We ran GGA-PBE on Sm2RhAg (Fm-3m) (remark: 4f moments left out) and found that its net magnetization is 0.00 μ_B/atom.